With transition-state theory with Eckart tunneling on PBE0-D3(BJ)//ωB97X-D3(BJ), we obtain for the gas-phase reaction Ir(acac)(CO)₂ + AlH(CH₃)₂ → IrH(CO)₂ + Al(acac)(CH₃)₂ (acac: acetylacetonate) (remark: not checked against measurements; a lower saddle may exist; overstated, as the saddle lies below the reactants) a log10 of the rate constant in cm³ molecule⁻¹ s⁻¹ (100 °C, high-pressure limit) of -9.5, a log10 of the rate constant in cm³ molecule⁻¹ s⁻¹ (200 °C, high-pressure limit) of -10.0, a log10 of the rate constant in cm³ molecule⁻¹ s⁻¹ (300 °C, high-pressure limit) of -10.9 and a log10 of the rate constant in cm³ molecule⁻¹ s⁻¹ (400 °C, high-pressure limit) of -11.5.

Calculations on the oxidative addition RuCl₂(CO)₂(g) + CH₄(g) → RuH(CH₃)Cl₂(CO)₂(g) with transition-state theory with Eckart tunneling on PW6B95-D3(BJ)//ωB97X-D3(BJ) (remark: the same calculation in ωB97M-V missed its lab check on rates; a lower saddle may exist; may be far slower at low pressure) yield a log10 of the rate constant in cm³ molecule⁻¹ s⁻¹ (100 °C, high-pressure limit) of -32.8, a log10 of the rate constant in cm³ molecule⁻¹ s⁻¹ (200 °C, high-pressure limit) of -28.6, a log10 of the rate constant in cm³ molecule⁻¹ s⁻¹ (300 °C, high-pressure limit) of -25.8 and a log10 of the rate constant in cm³ molecule⁻¹ s⁻¹ (400 °C, high-pressure limit) of -23.8.

With transition-state theory with Eckart tunneling on ωB97M-V//ωB97X-D3(BJ), we obtain for the gas-phase formation of RuClI(CO)₃ and HCl from RuCl₂(CO)₃ and HI by protonolysis (remark: this method missed its lab check on rates; in ωB97M-V at 300 °C it's limited by collisions, so only an upper bound; overstated, as the saddle lies below the reactants) a log10 of the rate constant in cm³ molecule⁻¹ s⁻¹ (100 °C, high-pressure limit) of -9.6, a log10 of the rate constant in cm³ molecule⁻¹ s⁻¹ (200 °C, high-pressure limit) of -9.6, a log10 of the rate constant in cm³ molecule⁻¹ s⁻¹ (300 °C, high-pressure limit) of -9.5 and a log10 of the rate constant in cm³ molecule⁻¹ s⁻¹ (400 °C, high-pressure limit) of -9.5.

With transition-state theory with Eckart tunneling on ωB97M-V//ωB97X-D3(BJ), we obtain for the gas-phase protolysis Ir(CH2CHCHCH2)Cp + HI → Ir(CH2CHCHCH2)I + CpH (remark: this method missed its lab check on rates) a log10 of the rate constant in cm³ molecule⁻¹ s⁻¹ (100 °C, high-pressure limit) of -28.2, a log10 of the rate constant in cm³ molecule⁻¹ s⁻¹ (200 °C, high-pressure limit) of -25.1, a log10 of the rate constant in cm³ molecule⁻¹ s⁻¹ (300 °C, high-pressure limit) of -23.0 and a log10 of the rate constant in cm³ molecule⁻¹ s⁻¹ (400 °C, high-pressure limit) of -21.6.

Calculations on the gas-phase protolysis W(NH2)Cl4 + NH3 → W(NH2)2Cl3 + HCl with transition-state theory with Eckart tunneling on CCSD(T)//ωB97X-D3(BJ) (remark: the same calculation in ωB97M-V missed its lab check on rates; strong spin-orbit coupling is left out; its basis overbinds saddles with such heavy atoms, so the barrier is probably too low) yield a log10 of the rate constant in cm³ molecule⁻¹ s⁻¹ (100 °C, high-pressure limit) of -17.2, a log10 of the rate constant in cm³ molecule⁻¹ s⁻¹ (200 °C, high-pressure limit) of -16.5, a log10 of the rate constant in cm³ molecule⁻¹ s⁻¹ (300 °C, high-pressure limit) of -15.9 and a log10 of the rate constant in cm³ molecule⁻¹ s⁻¹ (400 °C, high-pressure limit) of -15.5.

With transition-state theory with Eckart tunneling on PW6B95-D3(BJ)//ωB97X-D3(BJ), we obtain for the gas-phase abstraction Ru(cod)(CO)3 + CH3 → Ru(cyclo[CH2CH2CHCHCH2CHCHCH])(CO)3 + CH4 (cod: 1,5-cyclooctadiene) (remark: not checked against measurements) a log10 of the rate constant in cm³ molecule⁻¹ s⁻¹ (100 °C, high-pressure limit) of -15.7, a log10 of the rate constant in cm³ molecule⁻¹ s⁻¹ (200 °C, high-pressure limit) of -15.2, a log10 of the rate constant in cm³ molecule⁻¹ s⁻¹ (300 °C, high-pressure limit) of -14.9 and a log10 of the rate constant in cm³ molecule⁻¹ s⁻¹ (400 °C, high-pressure limit) of -14.6.

With transition-state theory with Eckart tunneling on r2SCAN-D4//ωB97X-D3(BJ), we obtain for the oxidative addition RhH(CO)₃(g) + HF(g) → RhH₂F(CO)₃(g) (remark: the same calculation in ωB97M-V missed its lab check on rates; may be far slower at low pressure) a log10 of the rate constant in cm³ molecule⁻¹ s⁻¹ (100 °C, high-pressure limit) of -28.4, a log10 of the rate constant in cm³ molecule⁻¹ s⁻¹ (200 °C, high-pressure limit) of -25.2, a log10 of the rate constant in cm³ molecule⁻¹ s⁻¹ (300 °C, high-pressure limit) of -23.1 and a log10 of the rate constant in cm³ molecule⁻¹ s⁻¹ (400 °C, high-pressure limit) of -21.5.

With transition-state theory with Eckart tunneling on PW6B95-D3(BJ)//ωB97X-D3(BJ), we obtain for the gas-phase reaction Rh(hfac)(CO) + CH₃OH → RhH(CH₃O)(hfac)(CO) (hfac: hexafluoroacetylacetonate) (remark: the same calculation in ωB97M-V missed its lab check on rates; may be far slower at low pressure) a log10 of the rate constant in cm³ molecule⁻¹ s⁻¹ (100 °C, high-pressure limit) of -17.3, a log10 of the rate constant in cm³ molecule⁻¹ s⁻¹ (200 °C, high-pressure limit) of -16.9, a log10 of the rate constant in cm³ molecule⁻¹ s⁻¹ (300 °C, high-pressure limit) of -16.5 and a log10 of the rate constant in cm³ molecule⁻¹ s⁻¹ (400 °C, high-pressure limit) of -16.2.

Calculations on the gas-phase formation of Rh(CH₃S)(CO)₂ and CH₃CHCH₂ from Rh(CH₂CHCH₂)(CO)₂ and CH₃SH by protonolysis with transition-state theory with Eckart tunneling on CCSD(T)//ωB97X-D3(BJ) (remark: the same calculation in ωB97M-V missed its lab check on rates; its basis overbinds saddles with such heavy atoms, so the barrier is probably too low) yield a log10 of the rate constant in cm³ molecule⁻¹ s⁻¹ (100 °C, high-pressure limit) of -20.7, a log10 of the rate constant in cm³ molecule⁻¹ s⁻¹ (200 °C, high-pressure limit) of -19.5, a log10 of the rate constant in cm³ molecule⁻¹ s⁻¹ (300 °C, high-pressure limit) of -18.7 and a log10 of the rate constant in cm³ molecule⁻¹ s⁻¹ (400 °C, high-pressure limit) of -18.0.

Calculations on the gas-phase oxidative addition IrCl3 + N2H4 → Ir(NH2)2Cl3 with transition-state theory with Eckart tunneling on PW6B95-D3(BJ)//ωB97X-D3(BJ) (remark: the same calculation in ωB97M-V missed its lab check on rates; needs a change of spin, so may be far slower; overstated, as the saddle lies below the reactants; may be far slower at low pressure; strong spin-orbit coupling is left out) yield a log10 of the rate constant in cm³ molecule⁻¹ s⁻¹ (100 °C, triplet path, high-pressure limit) of -10.7, a log10 of the rate constant in cm³ molecule⁻¹ s⁻¹ (200 °C, triplet path, high-pressure limit) of -11.6, a log10 of the rate constant in cm³ molecule⁻¹ s⁻¹ (300 °C, triplet path, high-pressure limit) of -12.1 and a log10 of the rate constant in cm³ molecule⁻¹ s⁻¹ (400 °C, triplet path, high-pressure limit) of -12.4.

Calculations on the gas-phase formation of Si(NH₂)₄ and HCl from SiCl(NH₂)₃ and NH₃ by protonolysis with transition-state theory with Eckart tunneling on CCSD(T)//ωB97X-D3(BJ) (remark: the same calculation in ωB97M-V missed its lab check on rates) yield a log10 of the rate constant in cm³ molecule⁻¹ s⁻¹ (100 °C, high-pressure limit) of -18.9, a log10 of the rate constant in cm³ molecule⁻¹ s⁻¹ (200 °C, high-pressure limit) of -17.9, a log10 of the rate constant in cm³ molecule⁻¹ s⁻¹ (300 °C, high-pressure limit) of -17.3 and a log10 of the rate constant in cm³ molecule⁻¹ s⁻¹ (400 °C, high-pressure limit) of -16.8.

Calculations on the gas-phase formation of WO(PH₂)F₃ and HF from WOF₄ and PH₃ by protonolysis with transition-state theory with Eckart tunneling on PBE0-D3(BJ)//ωB97X-D3(BJ) (remark: the same calculation in ωB97M-V missed its lab check on rates) yield a log10 of the rate constant in cm³ molecule⁻¹ s⁻¹ (100 °C, high-pressure limit) of -28.0, a log10 of the rate constant in cm³ molecule⁻¹ s⁻¹ (200 °C, high-pressure limit) of -24.9, a log10 of the rate constant in cm³ molecule⁻¹ s⁻¹ (300 °C, high-pressure limit) of -22.8 and a log10 of the rate constant in cm³ molecule⁻¹ s⁻¹ (400 °C, high-pressure limit) of -21.3.

With transition-state theory with Eckart tunneling on PBE0-D3(BJ)//ωB97X-D3(BJ), we obtain for the Si(CH₃)₃ + SiCl₄ abstraction channel of the gas-phase SiCl(CH₃)₃ + SiCl₃ reaction a log10 of the rate constant in cm³ molecule⁻¹ s⁻¹ (100 °C, high-pressure limit) of -25.7, a log10 of the rate constant in cm³ molecule⁻¹ s⁻¹ (200 °C, high-pressure limit) of -23.4, a log10 of the rate constant in cm³ molecule⁻¹ s⁻¹ (300 °C, high-pressure limit) of -21.9 and a log10 of the rate constant in cm³ molecule⁻¹ s⁻¹ (400 °C, high-pressure limit) of -20.8.

With transition-state theory with Eckart tunneling on ωB97M-V//ωB97X-D3(BJ), we obtain for the gas-phase formation of WO(NH₂)₃F and HF from WO(NH₂)₂F₂ and NH₃ by protonolysis (remark: this method missed its lab check on rates) a log10 of the rate constant in cm³ molecule⁻¹ s⁻¹ (100 °C, high-pressure limit) of -19.4, a log10 of the rate constant in cm³ molecule⁻¹ s⁻¹ (200 °C, high-pressure limit) of -18.2, a log10 of the rate constant in cm³ molecule⁻¹ s⁻¹ (300 °C, high-pressure limit) of -17.3 and a log10 of the rate constant in cm³ molecule⁻¹ s⁻¹ (400 °C, high-pressure limit) of -16.7.

With transition-state theory with Eckart tunneling on PW6B95-D3(BJ)//ωB97X-D3(BJ), we obtain for the vapor-phase ligand metathesis of SnH₃(CH₃) with AlH₃ giving SnH₄ and AlH₂(CH₃) (remark: not checked against measurements) a log10 of the rate constant in cm³ molecule⁻¹ s⁻¹ (100 °C, high-pressure limit) of -18.3, a log10 of the rate constant in cm³ molecule⁻¹ s⁻¹ (200 °C, high-pressure limit) of -17.2, a log10 of the rate constant in cm³ molecule⁻¹ s⁻¹ (300 °C, high-pressure limit) of -16.4 and a log10 of the rate constant in cm³ molecule⁻¹ s⁻¹ (400 °C, high-pressure limit) of -15.9.

With transition-state theory with Eckart tunneling on PBE0-D3(BJ)//ωB97X-D3(BJ), we obtain for the gas-phase formation of Si(OH)₄ and HF from SiF(OH)₃ and H₂O by protonolysis (remark: the same calculation in ωB97M-V missed its lab check on rates) a log10 of the rate constant in cm³ molecule⁻¹ s⁻¹ (100 °C, high-pressure limit) of -27.7, a log10 of the rate constant in cm³ molecule⁻¹ s⁻¹ (200 °C, high-pressure limit) of -24.9, a log10 of the rate constant in cm³ molecule⁻¹ s⁻¹ (300 °C, high-pressure limit) of -23.1 and a log10 of the rate constant in cm³ molecule⁻¹ s⁻¹ (400 °C, high-pressure limit) of -21.8.